First-principles data

CHGNet 0.3.0 (machine-learned potential) gives ZrTi₂O₆ (C2) ((100)-plane biaxial strain: +1.5%, cell clamped out of plane) an energy relative to the unstrained cell of 3.196 meV/atom and a mean in-plane stress, positive in tension of 1.923 GPa.
SCAN predicts that MgZnSe₂ (P3m1) has a mean electron mass of 0.16 electron masses.